First-principles data

Task: estimate the HSE06 hybrid DFT result for an As vacancy–H complex in the interface region of Al2O3 on the Ga-terminated (001) surface of GaAs (1.7 Å into the GaAs from interface 1, the upper cation-terminated (001) face of GaAs against Al2O3) (remark: one site in one model; one charge is only metastable; the glass itself may hold the carrier; the passivant doesn't stay bonded at the defect; includes a wider rearrangement of the stack; its depth differs with its charge; this method missed its lab check).
Answer: Et − Ev (0/-1), GaAs 2.17 eV

Task: estimate the HISS result for a Ga vacancy near the GaAs(110)/HfO2 interface (1.1 Å into the GaAs from interface 2, the lower (110) face of GaAs against HfO2, at a site bonded to 3 As + 1 O) (remark: one site in one model; one charge is only metastable; the defect moves or rebonds away from this site; the same calculation in HSE06 missed its lab check).
Answer: Et − Ev (+1/0), GaAs -0.05 eV